Calculated properties

With HSE06, we obtain for Li4Cs2Br3Cl3 (space group I222) a cell volume per atom of 28 Å³/atom.

Calculations on GaCo2Y3 (space group P4/mmm) with r2SCAN (remark: without LO-TO splitting) yield an ω_max(Γ) of 188 cm^-1.

Calculations on AsN2F5 (space group Immm) with HSE06+D3(BJ) yield a conduction-band effective mass of 1.36 m_e.

Calculations on Sc3Hf2ZrRu6 (space group Immm) with r2SCAN yield an enthalpy of formation of -0.8 eV atom⁻¹.

With HSE06, we obtain for NiRh2YB (space group P4/mmm) (uniaxial strain ∥ [100]: -2%) a min. optical phonon freq. at Γ (imag. as negative) of 105.8 cm^-1.

With HSEsol, we obtain for AlB2N3 (space group Imm2) (ε = -1.5% along [010], all other strain components zero) a theoretical minimum direct band gap of 4.743 eV.

With GW (G₀W₀@PBE), we obtain for Sn2K2Se5O (space group P1) a theoretical minimum direct band gap of 2.553 eV.

Calculations on La2GeTiO6 (space group R-3) with r2SCAN yield a cell volume per atom of 13 Å³/atom.

Calculations on GaIn4P3As2 (space group R3m) (uniaxial strain ∥ [11-20]: +3%) with N12 (remark: doubtful: the gap is so narrow that the bands may be crossed or inverted) yield a theoretical energy gap of 0.1 eV.

With HSE06, we obtain for In2Cu4La (space group I4/mmm) a N(E) within ~0.2 eV of E_F of 0.273 states/eV per atom.

With PBEsol, we obtain for ordered ZrW0.5Mo1.5 (space group R-3m) a B_0 of 210 GPa.

With r2SCAN, we obtain for V2Mg3O8 (space group Cmce) (+0.5% (100) biaxial strain) a static relative permittivity of 9. When unstrained V2Mg3O8 (Cmce) is measured, the static permittivity is 9.4 (ceramic, microwave frequency).

With LDA, we obtain for ZrLuY (space group P3m1) a cell volume per atom of 25 Å³/atom.

Calculations on Ti2HfSiC4 (space group P3m1) with LDA yield an orientationally averaged effective hole mass (harmonic average) of 0.969 m_e, a VRH shear modulus G of 57.59 GPa, a Young's modulus (Voigt–Reuss–Hill average) of 156.2 GPa, a c11 of 285.9 GPa and a c12 of 143.7 GPa.

With LDA, we obtain for ordered Ga0.5Al0.5N (space group Pmn21) an enthalpy of formation of -1.3 eV atom⁻¹.

With PBEsol, we obtain for PbSi4O9 (space group C2) (remark: doubtful) an orientationally averaged effective hole mass (harmonic average) of 2.509 m_e.